RPBE gives adsorbed Cl atom on the bare (0001) surface of ruthenium (coverage of 0.99 × 10¹⁴ cm⁻²) (remark: the same calculation in r2SCAN+rVV10 missed its lab check) an adsorption energy (negative if bound) of -3.45 eV and an adsorption energy referenced to half a gas-phase Cl$_2$ molecule of -2.16 eV.

r2SCAN meta-GGA predicts that a Zn atom (bonded to 4 O; 3.35 Å from the defect) (the higher in shift of 2 such) at an O vacancy holding one H (charge +1; as H on metal; the missing O was bonded to 4 Zn; nearest metals Zn at 1.7 Å, Zn at 2.0 Å, Zn at 2.4 Å, Zn at 2.6 Å and Zn at 3.4 Å) in amorphous indium-zinc oxide (1:3 In:Zn) (remark: not checked against measurements; a learned potential made the glass; includes a lasting rearrangement of the glass; without the cell's charged background, about 0.2 eV higher per unit of positive charge; with the core hole its sign may differ) has a ΔE$_B$(Zn 1s, initial state) with respect to the pristine-film Zn average of 0.13 eV and a change in the atom's initial-state Zn 1s binding energy on introducing the defect of 0.16 eV.

HSE06 on r²SCAN+rVV10 geometries predicts that Ti-doped polar orthorhombic HfO$_2$ (Pca2₁) with Ti on 6.25% of cation sites ((111) layer biaxially strained by -3%, one Hf$_{30}$Ti$_2$O$_{64}$ quasirandom cell, no configurational averaging) (remark: not checked against measurements) has a calculated energy band gap (counting any defect levels) of 4.75 eV.

r²SCAN+rVV10 gives an unsupported 6-cation-layer (010) slab cleaved from ferroelectric o-Hf$_{0.5}$Zr$_{0.5}$O$_2$ (Pca21) (P ∥ c, alternating Hf/Zr planes, ε$_{biaxial}$ = -1.5%, clean) (remark: the same calculation in HSE06 missed its lab check; the k-mesh can miss a band edge) an ionisation potential from the bulk valence band maximum averaged over the two faces of 7.59 eV.

r²SCAN+rVV10 predicts that a Se vacancy with added N near the interface of amorphous HfO2 on monolayer WSe2 (1.6 Å from interface 1 in monolayer WSe$_2$) (remark: one site in one model; shallow levels aren't counted) has a thermodynamically stable charge state for a Fermi energy at the VBM of single-layer WSe$_2$ of 0.00 e and a thermodynamically stable charge state q at E$_F$ = E$_c$ of monolayer WSe$_2$ of -1 e.

rev-vdW-DF2 gives Ta(CH3)2Cl2 adsorbed on Al-terminated Al3Ta(110) a total net Bader charge summed over the adsorbate atoms of -1.87 e, a Δφ on adsorption at 1.4 nm² per adsorbate of -0.08 eV and a maximum harmonic vibrational wavenumber of the adsorbate of 2982 cm-1.

r²SCAN+rVV10 gives a rearranged form of bare β-Ga2O3(010), after adsorbing 10.2 H per nm² (1.37 nm² cell) (remark: a rebuilt layer, which a real surface needn't reach) an average Bader charge, before surface modification, on surface Ga atoms that receive 1 added H of 1.92 e, a mean net atomic charge (Bader) after modification, surface Ga with 1 added H neighbors of 1.71 e, an average backbond length to O before the modification for surface Ga bound to 1 of the added H (intact backbonds only) of 1.968 Å and a final mean length of surviving Ga–O back bonds at surface Ga coordinated by 1 added H of 1.952 Å.

r2SCAN meta-GGA gives an O atom (bonded to 3 In; 3.47 Å from the defect) at an O vacancy (charge +2; the missing O was bonded to 2 In and 1 Ga; nearest metals In at 2.5 Å, In at 2.6 Å, Ga at 2.9 Å, Ga at 3.1 Å and In at 3.5 Å) in amorphous indium-gallium oxide (3:1 In:Ga) (remark: not checked against measurements; a learned potential made the glass; without the cell's charged background, about 0.2 eV higher per unit of positive charge; with the core hole its sign may differ) a ΔE$_B$(O 1s, initial state) with respect to the pristine-film O average of -0.04 eV and a change in the atom's initial-state O 1s binding energy on introducing the defect of -0.04 eV.

r2SCAN meta-GGA gives a Hf atom (bonded to 7 O at 2.09 to 2.23 Å; 5.0 Å into the orthorhombic Hf0.5Zr0.5O2 from the electrode's outer plane that the polarization points towards) in a stack of orthorhombic Hf$_{0.5}$Zr$_{0.5}$O$_2$ thin film between (111)-oriented TiN electrodes (remark: one small model of the interface; the stack's own moments are left out) a net atomic charge of Hf from Bader analysis of the ground state of 2.72 e.

r²SCAN+rVV10 predicts that Si substitutional at the Mo site of freestanding single-layer 2H-MoSe$_2$ (remark: such values missed their lab check) has a charge-state transition level (0/+) referenced to the VBM of -0.08 eV, a charge-state transition level (0/+) under the CBM of 1.65 eV, a (+1/0) transition level referenced to vacuum of -5.66 eV, a charge-state transition level (−/0) referenced to the VBM of 0.95 eV, a charge-state transition level (−/0) under the CBM of 0.62 eV and a (0/-1) transition level referenced to vacuum of -4.63 eV.

RPBE//rev-vdW-DF2 gives NH$_2$ adsorbed on CH$_2$CHCH$_2$-precovered Rh(111) with 2.0 CH$_2$CHCH$_2$ per nm² (supercell area of 1.01 nm²) (remark: the same calculation in rev-vdW-DF2 missed its lab check on clean surfaces) a reaction energy of formation from gaseous NH$_3$ and gaseous H$_2$ of 0.19 eV and a change in adsorption energy relative to the clean surface (positive = weaker binding) of 0.12 eV.

r2SCAN meta-GGA gives a Ga atom (bonded to 4 O; 3.63 Å from the defect) at an O vacancy holding one H (charge -1; as H on metal; the missing O was bonded to 1 In and 2 Ga; nearest metals Ga at 1.5 Å, Zn at 1.6 Å, Zn at 2.3 Å, Ga at 2.5 Å and Ga at 3.0 Å) in amorphous InGaZnO$_4$ (a-InGaZnO$_4$) (remark: not checked against measurements; a learned potential made the glass; metals trap two of the electrons, and in HSE06 such forms are almost never as stable as charge +1; without the cell's charged background, about 0.2 eV higher per unit of positive charge; with the core hole its sign may differ) a ΔE$_B$(Ga 1s, initial state) with respect to the pristine-film Ga average of 0.42 eV and a change in the atom's initial-state Ga 1s binding energy on introducing the defect of 0.27 eV.